TiNb3Mo4 [Pmmm], Ta replacing Nb (site 1 of 2), site fraction 1/12 by HSE06 hybrid DFT -> DOS near EF (about ±0.4 eV) 0.793 states/eV per atom
CaV2O5 [Pmmn], Sc replacing vanadium, site fraction 1/8 by HSE06 hybrid DFT (remark: doubtful: the result may owe much to the strain of another method's geometry) -> computed widest DOS gap near the Fermi level EF 1.061 eV, computed occupied-unoccupied gap 1.061 eV
Ag4Si [P-421c] by SCC-DFTB (tight binding) -> DOS near EF (about ±0.2 eV) 0.151 states/eV per atom
ordered Hg0.25Zn0.75Se0.5Te0.5 [R3m] by MACE-MPA-0 (machine-learned potential) -> compression modulus 44 GPa
TiWN2 [P3m1], (11-20) surface, 6.1 Å film by DFT (PBEsol) -> vacuum work function 3.6 eV
Hf3GeO8 [P2/m], Y replacing Hf (site 1 of 2), site fraction 1/6 by HSE06 hybrid DFT -> length of lattice vector a 4.735 angstrom, lattice parameter b 3.200 angstrom, length of lattice vector c 9.602 angstrom, ⟨dNN⟩ (dopant site, 6-fold coordination) 2.227 angstrom, ΔV_atom/V_atom 3.104 %
Na5AgAs2S8 [Pm] by DFT (PBEsol) -> strong-absorption onset (α = 10 μm⁻¹) 2.366 eV, R(589 nm) 19.28 %, refractive index at 589 nm 2.526, refractive index at 193 nm 2.244, imaginary part of the refractive index at 193 nm 1.409
NpTe [Pm-3m] by r2SCAN meta-GGA -> computed Eg 0.0 eV
MgSn4Te5 [R-3m], (11-20) surface, 8.8 Å film by r2SCAN meta-GGA -> average nearest-neighbour interatomic distance 2.917 angstrom, height difference between the highest and lowest nuclei in the film 7.294 angstrom, smallest interatomic separation 2.839 angstrom
CuI3 [P-1], neutral I monovacancy (site 1 of 3), 32-atom host supercell by r2SCAN meta-GGA -> DOS near EF (about ±0.4 eV) 0.563 states/eV per atom
CuFeCoGe2 [P2/c] by DFT (PBEsol) -> DOS near EF (about ±0.4 eV) 0.664 states/eV per atom
ordered BaSn0.5Ge0.5(010) surface [Amm2], d_slab = 10.3 Å by DFT (PBEsol) -> surface formation energy 0.7 J m⁻²
La6Ag5Al, (010) film, about 8 Å thick ({110} on the underlying cubic axes), with Zn for the outermost Ag by DFT (PBEsol) -> average nearest-neighbour interatomic distance 3.140 angstrom, out-of-plane distance between the outermost atoms 5.141 angstrom, nearest-neighbour distance from a substitution site to the rest of the slab 3.082 angstrom
As2SSe2 [R-3m] by r2SCAN+D3(BJ) -> conduction-band effective mass 0.15 m_0
Ti5CuAl4 [P4/mmm], neutral Al monovacancy (site 1 of 2), 40-atom host supercell by r2SCAN meta-GGA -> DOS near EF (about ±0.4 eV) 0.857 states/eV per atom
ScOF [Fddd], neutral O monovacancy, 48-atom cell, μi = μi(pure element) by DFT-LDA (remark: doubtful: it includes the strain energy of another functional's geometry) -> formation enthalpy 7.6 eV
BaLaCuS2Se [Cmcm], P substituting for Se, 1 in 6 by DD-PBE0 -> computed widest DOS gap near the Fermi level EF 1.165 eV, net magnetic moment of the simulation cell (spin only) 1 μ_B, max. atomic spin moment ms 0.252 μ_B
LaZn2Al2 [I4/mmm], Ga substituting for Al, 1 in 10 by PET-OMat-S (machine-learned potential) -> energy of substitution -0.1 eV
Rb2ZnGe [Cmcm], neutral Zn monovacancy, 32-atom host supercell by HSE06 hybrid DFT -> computed occupied-unoccupied gap 0.000 eV
CoGaGe [P4/nmm], (001) surface, 10.9 Å film by HSE06 hybrid DFT -> magnetic moment 0.3 μB per atom
Rh2NiInB [P4/mmm], neutral In monovacancy, 30-atom host supercell by HSE12 -> DOS near EF (about ±0.4 eV) 0.440 states/eV per atom
ordered HfPtSe2.5Te1.5 [Pm], neutral interstitial F, 24-atom cell, μi = μi(pure element) by SevenNet-l3i5 (machine-learned potential) (remark: doubtful: it includes the strain energy of another functional's geometry) -> formation enthalpy -2.2 eV
MoW2O8 [Amm2], N substituting for O (site 2 of 6), 12.5% N by r2SCAN meta-GGA (remark: doubtful: the result may have an error that comes from the set-up or the analysis) -> ⟨dNN⟩ (dopant site, 3-fold coordination) 2.026 angstrom
T′-La2CuO4 [I4/mmm], Br replacing O (4-fold site), with 12.5% bromine by r2SCAN meta-GGA -> DOS near EF (about ±0.4 eV) 0.235 states/eV per atom